Calculated properties

With DFT (r2SCAN), we obtain for CaCo2Si2N (space group I4/mmm) a hydrostatic bulk modulus of 150 GPa.
With r2SCAN+rVV10, we obtain for Zn2SnSe4 (space group I-42m) a hydrostatic bulk modulus of 40.2 GPa.
Calculations on CaLa5Ag4 (space group P4/mmm) with DFT (r2SCAN) yield a hydrostatic bulk modulus of 39.3 GPa.
With DFT (r2SCAN), we obtain for Sr2Si5N8 (space group Pmn2_1) a hydrostatic bulk modulus of 169 GPa.
Calculations on Ti2NiRh (space group P4/mmm) with DFT (r2SCAN) yield a hydrostatic bulk modulus of 183 GPa.
Calculations on Sr4Hf3SnO12 (space group P-1) with DFT (r2SCAN) yield a hydrostatic bulk modulus of 167 GPa.
With DFT (r2SCAN), we obtain for Sc3IrO (space group R-3c) a hydrostatic bulk modulus of 134 GPa.
With DFT (r2SCAN), we obtain for Ag3Se2 (space group P-42_1m) a hydrostatic bulk modulus of 58.8 GPa.